Simulation summary

Task: estimate the rev-vdW-DF2 result for SiClN(C(CH3)(NCH3))(CH3) adsorbed on Co/Si-terminated CoSi2(110).
Answer: N-Si bond length within the adsorbate 1.70 Å and Si-Cl bond length within the adsorbate 2.08 Å